Computed values

Ti1 V1 W2(111) (space group Fm-3m, #225)
functional: r2SCAN
work function Φ: 3.88 eV

C4 Ir1 Sc3(110) (space group C2/m, #12)
functional: r2SCAN
work function Φ: 3.60 eV

Gd1 Ge2 K1 Zn2(0001) (space group P63/mmc, #194)
functional: r2SCAN
work function Φ: 1.14 eV

Al2 Fe3 Si4(110) (space group Cmcm, #63), non-spin-polarized
functional: r2SCAN
work function Φ: 4.68 eV